First-principles data

rhombohedral B6Ni12Tb (R-3m, No. 166) by PBE => heat of formation -0.39 eV per atom
monoclinic AgCu5Sn2 (Pm, No. 6) by PET-OMAD-S (machine-learned potential) => heat of formation 0.01 eV per atom
tetragonal MnNi6Pd (P4/mmm, No. 123) by PET-OMat-S (machine-learned potential) => heat of formation -0.04 eV per atom
orthorhombic O8SiSn3 (Pmmm, No. 47), ordering with Pmmm symmetry, 0% of pairs unlike by rSCAN (remark: doubtful: it includes the strain energy of another functional's geometry) => heat of formation -1.97 eV per atom
orthorhombic HfO8Zr3 (Immm, No. 71) by SevenNet-l3i5+D3(BJ) (machine-learned potential) => heat of formation -3.40 eV per atom
trigonal GeNiPt (P3m1, No. 156) by BLYP (remark: doubtful: it includes the strain energy of another functional's geometry) => heat of formation -0.11 eV per atom
orthorhombic AlB5N6 (Amm2, No. 38) by LDA (remark: doubtful: it includes the strain energy of another functional's geometry) => heat of formation -1.25 eV per atom
monoclinic Hf3Se8Ti (C2/m, No. 12) by rSCAN (remark: doubtful: it includes the strain energy of another functional's geometry) => heat of formation -1.48 eV per atom
tetragonal FeLi2NiO4 (I-4m2, No. 119) by vdW-DF-cx (remark: doubtful: it includes the strain energy of another functional's geometry) => heat of formation -1.62 eV per atom
tetragonal CdMgO4Pb2 (P4mm, No. 99) by rev-vdW-DF2 => heat of formation -1.40 eV per atom
monoclinic B4Co2FePd (Pm, No. 6) by PBEsol => heat of formation -0.34 eV per atom
trigonal SSe2TeTi2 (P3m1, No. 156) by PBE+D3(BJ) => heat of formation -0.97 eV per atom
Sc2B2SbP3 (Fmm2) by r2SCAN (remark: doubtful: it includes the strain energy of another functional's geometry) => heat of formation -0.24 eV per atom
trigonal Se4SnZr (P-3m1, No. 164) by PBE+D3(BJ) => heat of formation -0.85 eV per atom
trigonal Ag2AuCl3 (P-3m1, No. 164) by r2SCAN (remark: doubtful: it includes the strain energy of another functional's geometry) => heat of formation -0.38 eV per atom
rhombohedral Ge2Mn3Ni3 (R-3m, No. 166) by PBEsol => heat of formation -0.15 eV per atom
hexagonal CuRu3 (P-6m2, No. 187) by PBEsol => heat of formation 0.12 eV per atom
trigonal C2SiV (P3m1, No. 156) by PBE => heat of formation 0.01 eV per atom
ZnS (P63mc), started as P63mc (form 1) by WC => heat of formation -0.91 eV per atom; vs measured: ZnS (phase not stated): formation enthalpy = -202.9 kJ/mol (298 K)
PbZrNSb (P3m1) by PBE => heat of formation -0.51 eV per atom
ZrWO5 (I4mm) by PBEsol => heat of formation -2.57 eV per atom
trigonal NbS3SeW (P3m1, No. 156) by LDA (remark: doubtful: it includes the strain energy of another functional's geometry) => heat of formation -1.02 eV per atom
monoclinic Ge2InSbTe5 (Cm, No. 8) by PBEsol => heat of formation -0.10 eV per atom
cubic Gd4MgRu (F-43m, No. 216) by PBE+U => heat of formation -0.19 eV per atom
trigonal AuCu5Sn6 (P-3m1, No. 164) by PBEsol => heat of formation -0.11 eV per atom
tetragonal Fe3NiPt2 (P4/mmm, No. 123) by LDA (remark: not the ground state; doubtful: it includes the strain energy of another functional's geometry) => heat of formation 0.02 eV per atom
Si2CGe (P-4m2) by revPBE => heat of formation 0.32 eV per atom
orthorhombic Fe3Li4MoP4 (Amm2, No. 38) by MACE-MPA-0 (machine-learned potential) => heat of formation -0.60 eV per atom
orthorhombic LiNaO6Ta2 (Cmmm, No. 65) by r2SCAN => heat of formation -2.90 eV per atom
orthorhombic C4NbV3 (Cmmm, No. 65) by r2SCAN => heat of formation -0.58 eV per atom
CaPbTi2O6 (P4/mmm) by r2SCAN => heat of formation -2.95 eV per atom
orthorhombic CrHgO4Sb (Pnma, No. 62) by PBE+U => heat of formation -1.37 eV per atom